Calculated properties

rhombohedral Sc2PbI2 (0001) surface [#166] by r2SCAN+rVV10 -> work function 4.03 eV
trigonal AlWSi (11-21) surface [#153] by DFT-LDA -> work function 4.73 eV